triclinic VNCl$_4$ (P-1, #2)
functional: r2SCAN+U+rVV10
effective mass m$_n$* for electrons 2° away from [111]: 4.9 m_e
effective mass m$_n$* for electrons 7° away from [1−10]: 30 m_e

RbAgHCl3 (C2/m)
functional: r2SCAN+rVV10
electron mass 10° off the c-axis: 0.49 m_e
electron effective mass along b: 0.88 m_e
effective electron mass at 10° to the a* axis: 0.96 m_e

triclinic Ba$_2$CuMnP$_4$O$_{14}$ (P1, #1)
functional: r2SCAN+U
a-axis electron effective mass: 9.2 m_e

orthorhombic RbLuHgS$_3$ (rubidium lutetium mercury sulfide) (Cmcm, #63)
functional: r2SCAN+rVV10
electron mass parallel to the c-axis: 0.29 m_e
a-axis electron effective mass: 0.35 m_e
electron effective mass along b: 0.63 m_e